We ran DFT (PBEsol) on a slab model of the (001) surface of RhPtPd4 (about 13 Å thick (on the ordered crystal's own axes), with Cu for the outermost Pd) and found that its net magnetic moment μ is 0.23 Bohr magnetons per atom.
We ran r2SCAN meta-GGA on Ta3V3SiGe2 (P-62m) and found that its net magnetic moment μ is 0.42 Bohr magnetons per atom.
We ran r2SCAN meta-GGA on a slab model of the (001) surface of PtCu4 (about 7 Å thick, with Fe for the outermost Cu) and found that its net magnetic moment μ is 1.33 Bohr magnetons per atom.
We ran HSE06 hybrid DFT on the (11-20) surface plane of rhombohedral La2ZnCrO6 (R-3) (8.3 Å film) and found that its net magnetic moment μ is 0.20 Bohr magnetons per atom.
We ran N12 on orthorhombic Fe3Co3Pt2 (Fmmm) and found that its net magnetic moment μ is 1.66 Bohr magnetons per atom.
When tetragonal RuIr2Co (P4/mmm) is calculated with DFT-LDA (remark: doubtful), the net magnetic moment μ is 0.22 Bohr magnetons per atom.
When orthorhombic La2Fe4AsPN2 (Amm2) is calculated with r2SCAN meta-GGA, the net magnetic moment μ is 1.25 Bohr magnetons per atom.
When the (110) surface of Hf3MnIr2 (P4/mmm) (6.9 Å film) is calculated with HSE06 hybrid DFT, the net magnetic moment μ is 0.46 Bohr magnetons per atom.
We ran mTASK on orthorhombic Fe2CoNi5 (Cmmm) and found that its net magnetic moment μ is 1.46 Bohr magnetons per atom.
We ran HSE06 hybrid DFT on the (110) surface of MnRhNiGa (F-43m) (4.2 Å film) and found that its net magnetic moment μ is 1.35 Bohr magnetons per atom.
When the (010) surface plane of orthorhombic MnIr5 (Cmmm) (17.0 Å film) is calculated with HSE06 hybrid DFT, the net magnetic moment μ is 0.39 Bohr magnetons per atom.
When Fe2Pt2Ni5 (C2/m) is calculated with DFT (PBEsol), the net magnetic moment μ is 1.05 Bohr magnetons per atom.
We ran DFT (PBEsol) on orthorhombic Nb6Mo2CoNi3Cu4 (Fmm2) and found that its net magnetic moment μ is 0.03 Bohr magnetons per atom.
When the (110) surface plane of tetragonal Mn4Fe2PtNi3 (P4mm) (4.0 Å film) is calculated with HSE06 hybrid DFT, the net magnetic moment μ is 2.64 Bohr magnetons per atom.
We ran vdW-DF2 on the (101) surface plane of tetragonal CaLaCo4As4 (P4/mmm) (14.8 Å film) and found that its net magnetic moment μ is 0.14 Bohr magnetons per atom.
We ran DFT (PBEsol) on monoclinic VCu5 (P2/m) and found that its net magnetic moment μ is 0.36 Bohr magnetons per atom.
We ran HSE06 hybrid DFT on MnHgTe2 (R-3m) and found that its net magnetic moment μ is 0.83 Bohr magnetons per atom.
We ran DFT-LDA on the (11-20) surface plane of trigonal U2SbN2 (P-3m1) (7.6 Å film) and found that its net magnetic moment μ is 0.52 Bohr magnetons per atom.
When the (100) surface plane of tetragonal CePd2Si2 (I4/mmm) (6.2 Å film) is calculated with DFT (PBEsol), the net magnetic moment μ is 0.15 Bohr magnetons per atom.
We ran DFT (PBEsol) on a slab model of the (100) surface of Co2PtNi3Al6 (about 12 Å thick ({102} on the underlying tetragonal axes)) and found that its net magnetic moment μ is 0.04 Bohr magnetons per atom.
We ran WC on the (110) surface of L10 FeNi (P4/mmm) (3.5 Å film) and found that its net magnetic moment μ is 1.82 Bohr magnetons per atom.
When the (11-20) surface plane of rhombohedral CoPdNi3 (R3m) (5.1 Å film) is calculated with DFT (PBEsol), the net magnetic moment μ is 0.86 Bohr magnetons per atom.
We ran N12 on orthorhombic Co3Ni2Ag3 (Cmmm) and found that its net magnetic moment μ is 0.73 Bohr magnetons per atom.
When a slab model of the (010) surface of Ni5Al (about 11 Å thick ({110} on the underlying cubic axes), with Cu for the outermost Ni) is calculated with DFT (PBEsol), the net magnetic moment μ is 0.08 Bohr magnetons per atom.
When the (100) surface plane of tetragonal YFePdSi2 (I-4m2) (5.9 Å film) is calculated with HSE06 hybrid DFT (remark: doubtful), the net magnetic moment μ is 0.63 Bohr magnetons per atom.
When the (010) surface plane of monoclinic Sr2CoReO6 (P2_1/c) (5.5 Å film) is calculated with DFT (PBEsol) (remark: not the ground state), the net magnetic moment μ is 0.20 Bohr magnetons per atom.
When a slab model of the (100) surface of V2MnPd8 (about 13 Å thick (on the ordered crystal's own axes), with Ag for the outermost Pd) is calculated with r2SCAN meta-GGA, the net magnetic moment μ is 0.86 Bohr magnetons per atom.
When the (001) surface plane of monoclinic Cr2Rh3Pt4 (C2/m) (7.6 Å film) is calculated with DFT (PBEsol) (remark: not the ground state), the net magnetic moment μ is 0.31 Bohr magnetons per atom.
We ran HSE06 hybrid DFT on the (100) surface of FeRh2Co (I-4m2) (3.6 Å film) and found that its net magnetic moment μ is 2.00 Bohr magnetons per atom.
We ran r2SCAN+rVV10 on the (100) surface plane of tetragonal K2MnI5 (I4mm) (12.5 Å film) and found that its net magnetic moment μ is 0.50 Bohr magnetons per atom.
We ran rSCAN on trigonal MnCo2Fe3 (P-3m1) and found that its net magnetic moment μ is 2.52 Bohr magnetons per atom.
We ran r2SCAN meta-GGA on orthorhombic WMoRhCo5 (Amm2) and found that its net magnetic moment μ is 0.40 Bohr magnetons per atom.